First-principles data

Within PBEsol on r2SCAN+rVV10 geometries, a wurtzite AlN(0001) film sandwiched between two Pt(111) electrodes under short-circuit boundary conditions (8 cation planes thick, fcc Pt strained to fit the film, abrupt single-domain model, with 1 N removed and 1 O added for each outermost cation at its top interface, polarized away from the top interface) (remark: not checked against measurements; an electrode reconstructed; an electrode reconstructed in the reference capacitor; includes any change in the interface's reconstruction) is found to have a ΔE relative to the stoichiometric interface, N2 and O2 references at 0 K, uncorrected of -2.98 eV per N replaced.